First-principles data

Task: estimate the HSE06 on r²SCAN geometries result for an O atom (bonded to 1 In, 1 Ga and 2 Zn at 1.88 to 2.17 Å) in amorphous InGaZnO4 of low density (5.53 g/cm³) (defect-free, quenched sample 6) (remark: such values missed their lab check; a learned potential made the glass).
Answer: electric quadrupole coupling constant C_Q of the O-17 nucleus 1.54 MHz